{"formula": "tantalum arsenide", "sg": "P-6m2", "xc": "DFT-PBEsol", "density of states within about 0.2 eV of the Fermi level [states/eV per atom]": 0.141}